We ran PBEsol on Ag₄Br₃Cl (Pm-3m) and found that its excess enthalpy over a mechanical mixture of Fm-3m AgBr and Fm-3m AgCl is 4.442 meV/atom.